With DD-PBE0 on HSE06 geometries, we obtain for a Re substitutional on Ga (Re_Ga) in wurtzite GaN [P6₃mc] (charge +1, spin 1/2, about Cs symmetry, nucleus: Ga with 4 N at 1.93 to 1.98 Å, 3.25 Å from the atom with the most spin, mean of 2 alike) (remark: the isotropic part lacks core polarization) an isotropic ⁶⁹Ga hyperfine coupling a of -9.83 MHz and an axial ⁶⁹Ga hyperfine coupling b (A∥ = a + 2b) of -0.49 MHz.